DFT results

Crystal & Symmetry & Case & lab value & Functional & Ionisation potential from a semi-local functional [eV] & Electron affinity E_ea calculated with a semilocal XC functional [eV] \\
\hline
Al4GeAs2I2 & C2221 & (010) surface & - & r2SCAN+rVV10 & 4.69 & 3.04 \\
F6HgZn2 & P-31m, #162 & (10-11) face, against: GaN & - & r2SCAN+rVV10 & 8.39 & 5.90 \\
InO4Sb & P21/c, #14 & (011) face & - & r2SCAN+rVV10 & 8.08 & 6.36 \\
Al3As3Be2I4 & C2221, #20 & (010) face & - & r2SCAN+rVV10 & 5.35 & 3.09 \\
ZnNiF6 & P21/c & (001) surface & - & r2SCAN+rVV10 & 10.14 & 8.33 \\
I3LiPb & P3m1, #156 & (11-20) face, atoms: as cut & - & r2SCAN+rVV10 & 5.83 & 3.49 \\
HgTiO3 & R-3c & (01-15) surface & - & r2SCAN+rVV10 & 6.27 & 4.44 \\
Li2P2S6 & C2/m, #12 & (110) face & - & r2SCAN+rVV10 & 6.47 & 4.39 \\
K2CuP & Cmcm & (110) surface, atoms: as cut & - & r2SCAN+rVV10 & 1.60 & 0.31 \\
BrCPa & P4/nmm, #129 & (001) face & - & r2SCAN+rVV10 & 5.31 & 4.27 \\
TlAlSiS4 & P2 & (100) surface, atoms: as cut & - & r²SCAN & 3.51 & 1.11 \\
F8SbTl & P-1, #2 & (1-10) face & - & r2SCAN+rVV10 & 10.39 & 6.79 \\
defect chalcopyrite Al2Se4Zn & - & (100) face & - & r2SCAN+rVV10 & 7.09 & 4.19 \\
BiKO2 & C2/c, #15 & (010) face & - & r2SCAN+rVV10 & 3.93 & 1.90 \\
BeO4W & I-4, #82 & (100) face, against: GaAs & - & r2SCAN+rVV10 & 9.08 & 3.91 \\
O7Sn2Te & C2221, #20 & (100) face & - & r²SCAN & 10.36 & 9.08 \\
As4GaSi3Tl & C2/m, #12 & (010) face & - & r2SCAN+rVV10 & 4.61 & 4.06 \\
Cl2S2Zr & P-1, #2 & (001) face & - & r2SCAN+rVV10 & 6.36 & 4.66 \\
BCdF4I & C2, #5 & (001) face, atoms: as cut, against: CdTe & - & r2SCAN+rVV10 & 7.33 & 4.16 \\
UO2F2 & R-3m & (0001) surface & - & r2SCAN+rVV10 & 9.20 & 6.38 \\
2H-CSi & - & (10-10) face & CSi (cubic, F-43m): ionisation energy = 7 eV (photoemission threshold); CSi (phase not stated): electron affinity = 4 eV & r²SCAN & 5.81 & 3.16 \\
ClNZr & P4/nmm, #129 & (001) face & - & r2SCAN+rVV10 & 7.72 & 5.64 \\
LiBiF6 & R-3 & (01-12) surface & - & r2SCAN+rVV10 & 11.08 & 7.40 \\
Se6Si3Te4Tl8 & C2, #5 & (11-1) face & - & r2SCAN+rVV10 & 4.70 & 3.42 \\